We ran GFN1-xTB (tight binding) on Ga4Al2P3As3 in Pm and found that its Voigt–Reuss–Hill shear modulus is 32.47 GPa, its VRH Young's modulus is 82.91 GPa, its Poisson's ratio from the Hill-averaged bulk and shear moduli is 0.277, its hardness (Vickers, empirical estimate) is 4.902 GPa, its longitudinal wave velocity of the polycrystalline aggregate is 5.140 km/s and its polycrystalline shear wave velocity is 2.855 km/s.

When tetragonal Rh8Co in I4/mmm is calculated with PET-OMat-S (machine-learned potential), the Voigt–Reuss–Hill shear modulus is 134.3 GPa, the VRH Young's modulus is 335.9 GPa, the C11 is 428.0 GPa, the C12 is 85.23 GPa, the C13 is 160.2 GPa and the C33 is 351.0 GPa.

When rhombohedral ordered PbS0.25Se0.75 in R-3m is calculated with PET-MAD-S 1.6 (machine-learned potential), the Voigt–Reuss–Hill shear modulus is 23.44 GPa, the VRH Young's modulus is 60.74 GPa, the C11 is 79.76 GPa, the C12 is 28.61 GPa, the C13 is 40.36 GPa and the C33 is 67.21 GPa.

When tetragonal Mg2Ni in I4/mcm is calculated with PET-OMat-S (machine-learned potential), the Voigt–Reuss–Hill shear modulus is 28.68 GPa, the VRH Young's modulus is 74.34 GPa, the energy relative to the P6222 phase is 7.12 meV/atom, the Poisson's ratio from the Hill-averaged bulk and shear moduli is 0.296, the longitudinal wave velocity of the polycrystalline aggregate is 5.337 km/s and the polycrystalline shear wave velocity is 2.872 km/s.

We ran PET-OMat-S (machine-learned potential) on tetragonal TiNbBi in P4/nmm and found that its Voigt–Reuss–Hill shear modulus is 60.27 GPa, its VRH Young's modulus is 153.9 GPa, its C11 is 183.8 GPa, its C12 is 95.84 GPa, its C13 is 66.42 GPa and its C33 is 208.1 GPa.

When orthorhombic Ag2SnSSe2 in Cmc21 is calculated with PET-MAD-S 1.6 (machine-learned potential), the Voigt–Reuss–Hill shear modulus is 9.06 GPa, the VRH Young's modulus is 25.30 GPa, the Poisson's ratio from the Hill-averaged bulk and shear moduli is 0.396, the longitudinal wave velocity of the polycrystalline aggregate is 3.102 km/s, the polycrystalline shear wave velocity is 1.287 km/s and the ΘD (elastic) is 145.3 K.

We ran DFT-PBEsol on CaScAgTe3 in Cmcm and found that its Voigt–Reuss–Hill shear modulus is 12.86 GPa, its VRH Young's modulus is 35.32 GPa, its Poisson's ratio from the Hill-averaged bulk and shear moduli is 0.373, its longitudinal wave velocity of the polycrystalline aggregate is 3.247 km/s and its polycrystalline shear wave velocity is 1.463 km/s.

When trigonal Cd5BeSe4Te2 in P3m1 is calculated with DFT-PBEsol, the Voigt–Reuss–Hill shear modulus is 11.55 GPa, the VRH Young's modulus is 32.12 GPa, the C11 is 58.63 GPa, the C12 is 43.33 GPa, the C13 is 37.13 GPa and the C33 is 93.34 GPa.

We ran rev-vdW-DF2 on trigonal RhSeBr in P3m1 (on the lattice of RhTeBr) and found that its Voigt–Reuss–Hill shear modulus is 12.91 GPa, its VRH Young's modulus is 29.59 GPa, its C11 is 81.56 GPa, its C12 is 14.71 GPa and its C13 is 2.26 GPa.

We ran PET-MAD-S 1.6 (machine-learned potential) on tetragonal TiTa2Mo5 in I4/mmm and found that its Voigt–Reuss–Hill shear modulus is 69.16 GPa, its VRH Young's modulus is 183.6 GPa, its C11 is 301.7 GPa, its C12 is 115.7 GPa, its C13 is 114.7 GPa and its C33 is 299.6 GPa.

We ran SevenNet-0 (machine-learned potential) on orthorhombic Hf2FeCoNi2GaAl in Pmm2 and found that its Voigt–Reuss–Hill shear modulus is 28.56 GPa, its VRH Young's modulus is 80.88 GPa, its Poisson's ratio from the Hill-averaged bulk and shear moduli is 0.416, its longitudinal wave velocity of the polycrystalline aggregate is 4.392 km/s, its polycrystalline shear wave velocity is 1.664 km/s and its ΘD (elastic) is 234.3 K.

When monoclinic Ni2AuAgPb4 in P2/m is calculated with PET-OMat-S (machine-learned potential), the Voigt–Reuss–Hill shear modulus is 19.53 GPa, the VRH Young's modulus is 53.10 GPa, the Poisson's ratio from the Hill-averaged bulk and shear moduli is 0.359, the longitudinal wave velocity of the polycrystalline aggregate is 2.776 km/s, the polycrystalline shear wave velocity is 1.301 km/s and the ΘD (elastic) is 154.5 K.

When SmTeF in P4/nmm is calculated with SevenNet-l3i5 (machine-learned potential), the Voigt–Reuss–Hill shear modulus is 33.41 GPa, the VRH Young's modulus is 87.98 GPa, the C11 is 133.8 GPa, the C12 is 74.24 GPa, the C13 is 62.60 GPa and the C33 is 83.67 GPa.

When trigonal ordered Cs0.5K0.5ZnAs in P-3m1 is calculated with PET-OMat-S (machine-learned potential), the Voigt–Reuss–Hill shear modulus is 20.18 GPa, the VRH Young's modulus is 48.60 GPa, the C11 is 80.16 GPa, the C12 is 19.06 GPa, the C13 is 6.11 GPa and the C33 is 40.96 GPa.

When monoclinic FeNiCo16 in C2/m is calculated with EAM (force field), the Voigt–Reuss–Hill shear modulus is 59.97 GPa, the VRH Young's modulus is 161.4 GPa, the Poisson's ratio from the Hill-averaged bulk and shear moduli is 0.346, the longitudinal wave velocity of the polycrystalline aggregate is 5.394 km/s, the polycrystalline shear wave velocity is 2.620 km/s and the ΘD (elastic) is 392.1 K.

We ran PET-OMAD-S (machine-learned potential) on tetragonal Sc5GaAs6 in P4/mmm and found that its Voigt–Reuss–Hill shear modulus is 42.40 GPa, its VRH Young's modulus is 108.8 GPa, its C11 is 149.5 GPa, its C12 is 83.61 GPa, its C13 is 29.73 GPa and its C33 is 170.5 GPa.

We ran PET-OMat-S (machine-learned potential) on hexagonal Mo3GaC2 in P63/mmc (on the lattice of Cr3GaC2) and found that its Voigt–Reuss–Hill shear modulus is 150.0 GPa, its VRH Young's modulus is 410.7 GPa, its C11 is 650.3 GPa, its C12 is 437.1 GPa, its C13 is 471.1 GPa and its C33 is 652.4 GPa.

When hexagonal Pd5Cu in P-6m2 is calculated with SevenNet-0 (machine-learned potential), the Voigt–Reuss–Hill shear modulus is 44.88 GPa, the VRH Young's modulus is 123.0 GPa, the C11 is 224.7 GPa, the C12 is 141.7 GPa, the C13 is 116.4 GPa and the C33 is 232.9 GPa.

When tetragonal HfCo4Zn2Ge in P4/mmm is calculated with MACE-MPA-0 (machine-learned potential), the Voigt–Reuss–Hill shear modulus is 67.37 GPa, the VRH Young's modulus is 180.4 GPa, the C11 is 287.0 GPa, the C12 is 97.12 GPa, the C13 is 171.7 GPa and the C33 is 229.4 GPa.

When orthorhombic Ti2CrIr2CuGa2 in Fmm2 is calculated with MACE-MPA-0 (machine-learned potential), the Voigt–Reuss–Hill shear modulus is 69.49 GPa, the VRH Young's modulus is 185.6 GPa, the maximum zone-centre vibrational frequency of the computational cell is 278.9 cm-1, the energy per atom referenced to the P-4m2-ordered phase with 100% unlike pairs is 43.79 meV/atom, the Poisson's ratio from the Hill-averaged bulk and shear moduli is 0.335 and the longitudinal wave velocity of the polycrystalline aggregate is 5.083 km/s.

We ran MACE-MPA-0 (machine-learned potential) on cubic Mg2NiLi in Fm-3m and found that its Voigt–Reuss–Hill shear modulus is 27.92 GPa, its VRH Young's modulus is 70.54 GPa, its C11 is 71.46 GPa, its C12 is 38.73 GPa, its C44 is 39.93 GPa and its Poisson's ratio from the Hill-averaged bulk and shear moduli is 0.263.

We ran SevenNet-0 (machine-learned potential) on Lu3Si5N9O in Pbcm and found that its Voigt–Reuss–Hill shear modulus is 101.2 GPa, its VRH Young's modulus is 254.9 GPa, its Poisson's ratio from the Hill-averaged bulk and shear moduli is 0.259, its longitudinal wave velocity of the polycrystalline aggregate is 6.987 km/s, its polycrystalline shear wave velocity is 3.984 km/s and its ΘD (elastic) is 581.0 K.

We ran DFT-PBEsol on cubic PbO in Fm-3m and found that its Voigt–Reuss–Hill shear modulus is 38.71 GPa, its VRH Young's modulus is 102.4 GPa, its C11 is 175.9 GPa, its C12 is 56.26 GPa, its C44 is 28.71 GPa and its Poisson's ratio from the Hill-averaged bulk and shear moduli is 0.323.

When rhombohedral CaMn3SiGe3O12 in R-3 is calculated with PET-OMat-S (machine-learned potential) (remark: not the ground state), the Voigt–Reuss–Hill shear modulus is 109.2 GPa, the VRH Young's modulus is 274.6 GPa, the C11 is 341.5 GPa, the C12 is 116.7 GPa, the C13 is 107.0 GPa and the C33 is 352.3 GPa.